1. OH-terminated amorphous TiO2 (4.1 OH nm⁻²), reaction O-H* + SiMe3(NMe2) → O-SiMe3* + HNMe2 (SiMe3(NMe2) = (dimethylamino)trimethylsilane), 1.46 nm² supercell, gas pressure 10 Pa: transition-state theory on r²SCAN+rVV10 (remark: this method missed its lab check on sticking probabilities; one patch of a glass that a learned potential made) log10 of the net rate per site in s⁻¹, ignoring competing reactions (150 °C) 4.3, log10 of the net rate per site in s⁻¹, ignoring competing reactions (250 °C) 3.8, log10 of the net rate per site in s⁻¹, ignoring competing reactions (350 °C) 2.9, log10 of the net rate per site in s⁻¹, ignoring competing reactions (450 °C) 2.2
2. 4H-SiC (space group P63mc), Ge on C's site, 4H polytype, hexagonal (h) C site, neutral, 1e20 defects/cm³, averaged over directions: r²SCAN + T-matrix and Boltzmann transport (remark: this method missed its lab check) lattice thermal conductivity at 300 K (free paths limited by boundaries to 20 nm) 24.5 W/(m K), lattice thermal conductivity at 300 K (free paths limited by boundaries to 100 nm) 51.2 W/(m K), lattice thermal conductivity at 300 K (free paths limited by boundaries to 1000 nm) 88.5 W/(m K)
3. bare (0001)-oriented β-Si3N4 surface, C atom (in C2H5S; bonded to 3 H and C) of reacted EtSH (split into C2H5S (on N and Si) and H (on Si)), surface coverage 0.67 nm⁻²: PBEsol ΔSCF on r²SCAN+rVV10 geometries (remark: its lab check passed, but had no case like this; the surface is metastable, as it has a lower form; other products may be lower) core-level C 1s binding energy (from the vacuum level of the adsorbate-free surface, calibrated to one measured line) 290.73 eV
4. gaseous FeF2(CO)2, name: dicarbonyldifluoroiron: PBE0-D3(BJ)//ωB97X-D3(BJ) (remark: not checked against measurements) vertical ionization energy 9.38 eV, vertical electron affinity 0.90 eV
5. CH2NCH adsorbed at the Ru/Si-terminated (110) face of CsCl-type RuSi: RPBE//rev-vdW-DF2 (remark: the same calculation in rev-vdW-DF2 missed its lab check) formation energy (against CH4(g), NH3(g) and H2(g)) 4.14 eV
6. dissociative (e,2e) ionization of gas-phase WO2(NH2)2 to NH2⁺ and neutral WO2(NH2): ωB97M-V//ωB97X-D3(BJ) (remark: not checked against measurements) thermochemical threshold energy at 0 K 15.40 eV
7. zinc blende indium phosphide, interstitial Ge (Ge(i)) diffusion, path: the lowest for long-range travel, charge +2: PBEsol (remark: the same calculation in r2SCAN missed its lab check) lowest principal value of the saddle's elastic dipole less the ground state's orientation average (positive if it expands the crystal) -3.8 eV, middle principal value of the saddle's elastic dipole less the ground state's orientation average (positive if it expands the crystal) 3.7 eV, highest principal value of the saddle's elastic dipole less the ground state's orientation average (positive if it expands the crystal) 3.7 eV
8. dissociative electron capture by gaseous IrO2H2 to give IrO2H + H⁻: ωB97M-V//ωB97X-D3(BJ) (remark: not checked against measurements) thermochemical threshold energy at 0 K 1.08 eV